Calculated properties

According to harmonic transition-state theory on RPBE//rev-vdW-DF2, the reaction (Cp)* → cyclo[CCHCHCHCH]* + H* on Si-terminated NiSi2(111) has a log10 of the forward rate constant in s⁻¹ (200 °C) of -2.4, a log10 of the forward rate constant in s⁻¹ (300 °C) of 0.1, a log10 of the forward rate constant in s⁻¹ (400 °C) of 1.9 and a log10 of the backward rate constant in s⁻¹ (300 °C, per site at unit coverages) of 2.5. According to harmonic transition-state theory on r²SCAN+rVV10//rev-vdW-DF2, TiHNF* → TiHF* + N* on TiN(100) (N/Ti-terminated) (remark: the same calculation in rev-vdW-DF2 missed its lab check on barriers) has a log10 of the forward rate constant in s⁻¹ (200 °C) of -19.6, a log10 of the forward rate constant in s⁻¹ (300 °C) of -13.9, a log10 of the forward rate constant in s⁻¹ (400 °C) of -9.9 and a log10 of the backward rate constant in s⁻¹ (300 °C, per site at unit coverages) of 11.8. At the harmonic transition-state theory on RPBE//rev-vdW-DF2 level, the elementary step *SiCl2OC(CH3)(CHC(CH3)(O)) → *SiClOC(CH3)(CHC(CH3)(O)) + *Cl on the Si termination of PtSi(011) (cell axes b < a < c) (remark: the barrier may be far too high, as the path may not begin at the reactant's lowest pose) shows a log10 of the forward rate constant in s⁻¹ (200 °C) of 7.0, a log10 of the forward rate constant in s⁻¹ (300 °C) of 8.0, a log10 of the forward rate constant in s⁻¹ (400 °C) of 8.7 and a log10 of the backward rate constant in s⁻¹ (300 °C, per site at unit coverages) of 5.0. At the harmonic transition-state theory on rev-vdW-DF2 level, the TaN(10-11) surface reaction TaF4* → TaF3* + F* (ε phase, N-terminated slab) (remark: this method missed its lab check on barriers) shows a log10 of the forward rate constant in s⁻¹ (200 °C) of 8.5, a log10 of the forward rate constant in s⁻¹ (300 °C) of 9.4, a log10 of the forward rate constant in s⁻¹ (400 °C) of 10.0 and a log10 of the backward rate constant in s⁻¹ (300 °C, per site at unit coverages) of 3.6. At the harmonic transition-state theory on RPBE//rev-vdW-DF2 level, the step in which adsorbed CH3NCH and adsorbed O react to give adsorbed CH3NC and adsorbed OH on Cu(111) shows a log10 of the forward rate constant in s⁻¹ (200 °C, per site at unit coverages) of 10.2, a log10 of the forward rate constant in s⁻¹ (300 °C, per site at unit coverages) of 10.8, a log10 of the forward rate constant in s⁻¹ (400 °C, per site at unit coverages) of 11.3 and a log10 of the backward rate constant in s⁻¹ (300 °C, per site at unit coverages) of 3.6. According to harmonic transition-state theory on optB88-vdW//rev-vdW-DF2, the reaction CCHCHCCHC* → CCHCHC* + CHC* on Rh(111) precovered with 4.0 N per nm² (1.01 nm² cell) (remark: the same calculation in rev-vdW-DF2 missed its lab check on clean surfaces' barriers; the layer rearranges into a higher form than its reference, and a lower one may exist) has a log10 of the forward rate constant in s⁻¹ (200 °C) of -1.8, a log10 of the forward rate constant in s⁻¹ (300 °C) of 0.9 and a log10 of the forward rate constant in s⁻¹ (400 °C) of 2.9. According to harmonic transition-state theory on optB88-vdW//rev-vdW-DF2, the decomposition NH3* → NH2* + H* over Ni-terminated δ-Ni2Si(100), indexed with b < a < c (remark: the same calculation in rev-vdW-DF2 missed its lab check on barriers) has a log10 of the forward rate constant in s⁻¹ (200 °C) of -2.4, a log10 of the forward rate constant in s⁻¹ (300 °C) of 0.1, a log10 of the forward rate constant in s⁻¹ (400 °C) of 1.9, a log10 of the backward rate constant in s⁻¹ (300 °C, per site at unit coverages) of 1.9 and a log10 of the reaction probability per collision from the gas (300 °C) of -5.2. According to harmonic transition-state theory on optB88-vdW//rev-vdW-DF2, the reaction AlH(CH3)2Cl* → AlH(CH3)Cl* + CH3* on Al-terminated Al3Ti(110) (remark: the same calculation in rev-vdW-DF2 missed its lab check on barriers; the saddle is mainly another motion than the bond's breaking) has a log10 of the forward rate constant in s⁻¹ (200 °C) of 9.4, a log10 of the forward rate constant in s⁻¹ (300 °C) of 9.9, a log10 of the forward rate constant in s⁻¹ (400 °C) of 10.3 and a log10 of the backward rate constant in s⁻¹ (300 °C, per site at unit coverages) of 7.9. According to harmonic transition-state theory on RPBE//rev-vdW-DF2, the surface step Al(C2H5)3Cl* + Cu* ⟶ Al(C2H5)2Cl* + Cu(C2H5)* on θ-CuAl2(001) terminated by Al (remark: the surface itself rearranges; the path may rise further; only an estimate, as no saddle converged) has a log10 of the forward rate constant in s⁻¹ (200 °C, per site at unit coverages) of 8.3, a log10 of the forward rate constant in s⁻¹ (300 °C, per site at unit coverages) of 9.1 and a log10 of the forward rate constant in s⁻¹ (400 °C, per site at unit coverages) of 9.6. According to harmonic transition-state theory on r²SCAN+rVV10//rev-vdW-DF2, acac(ads) + H2O(ads) → Hacac(ads) + OH(ads) on Ru(0001) (Hacac: acetylacetone (enol), acac: acetylacetonate) (remark: the same calculation in rev-vdW-DF2 missed its lab check on barriers) has a log10 of the forward rate constant in s⁻¹ (200 °C, per site at unit coverages) of 11.0, a log10 of the forward rate constant in s⁻¹ (300 °C, per site at unit coverages) of 11.1, a log10 of the forward rate constant in s⁻¹ (400 °C, per site at unit coverages) of 11.1 and a log10 of the backward rate constant in s⁻¹ (300 °C, per site at unit coverages) of 12.5. At the harmonic transition-state theory on RPBE//rev-vdW-DF2 level, the reaction NH3* → NH2* + H* on Mo(110) precovered with 8.9 Cl per nm² (1.12 nm² cell) (remark: the layer rearranges into a higher form than its reference, and a lower one may exist; the barrier may be too high, as the path starts above the reactants' lowest state; the reactant is unbound in this method, so this means little) shows a log10 of the forward rate constant in s⁻¹ (200 °C) of -1.6, a log10 of the forward rate constant in s⁻¹ (300 °C) of 0.9 and a log10 of the forward rate constant in s⁻¹ (400 °C) of 2.6. According to harmonic transition-state theory on r²SCAN+rVV10//rev-vdW-DF2, cleavage of chlorine from surface-bound SiCl3F, with SiCl2F and Cl both staying adsorbed, on NbSi2(10-12) terminated by silicon (remark: the same calculation in rev-vdW-DF2 missed its lab check on barriers) has a log10 of the forward rate constant in s⁻¹ (200 °C) of 6.1, a log10 of the forward rate constant in s⁻¹ (300 °C) of 7.2, a log10 of the forward rate constant in s⁻¹ (400 °C) of 7.9, a log10 of the backward rate constant in s⁻¹ (300 °C, per site at unit coverages) of -1.6 and a log10 of the reaction probability per collision from the gas (300 °C) of -5.9. At the harmonic transition-state theory on r²SCAN+rVV10//rev-vdW-DF2 level, AlHCl2(ads) → AlHCl(ads) + Cl(ads) on the Ir(111) surface (remark: the same calculation in rev-vdW-DF2 missed its lab check on barriers; a bond is so stretched that an adsorbate may be little more than its pieces) shows a log10 of the forward rate constant in s⁻¹ (200 °C) of 8.8, a log10 of the forward rate constant in s⁻¹ (300 °C) of 9.5, a log10 of the forward rate constant in s⁻¹ (400 °C) of 10.0 and a log10 of the backward rate constant in s⁻¹ (300 °C, per site at unit coverages) of 9.5. At the harmonic transition-state theory on optB88-vdW//rev-vdW-DF2 level, CCN* → C2* + N* on Al/Rh-terminated RhAl(110) (remark: the same calculation in rev-vdW-DF2 missed its lab check on barriers) shows a log10 of the forward rate constant in s⁻¹ (200 °C) of -8.5, a log10 of the forward rate constant in s⁻¹ (300 °C) of -4.9, a log10 of the forward rate constant in s⁻¹ (400 °C) of -2.4 and a log10 of the backward rate constant in s⁻¹ (300 °C, per site at unit coverages) of -4.8. According to harmonic transition-state theory on RPBE//rev-vdW-DF2, CHOH* dissociation into CH* and OH* on W(110) has a log10 of the forward rate constant in s⁻¹ (200 °C) of 13.0, a log10 of the forward rate constant in s⁻¹ (300 °C) of 13.0, a log10 of the forward rate constant in s⁻¹ (400 °C) of 13.1 and a log10 of the backward rate constant in s⁻¹ (300 °C, per site at unit coverages) of -5.7. At the harmonic transition-state theory on rev-vdW-DF2 level, the reaction HCN* → CH* + N* on Si-terminated Mo3Si(110) (remark: this method missed its lab check on barriers) shows a log10 of the forward rate constant in s⁻¹ (200 °C) of 4.2, a log10 of the forward rate constant in s⁻¹ (300 °C) of 5.8, a log10 of the forward rate constant in s⁻¹ (400 °C) of 6.9, a log10 of the backward rate constant in s⁻¹ (300 °C, per site at unit coverages) of 5.7 and a log10 of the reaction probability per collision from the gas (300 °C) of 0.0.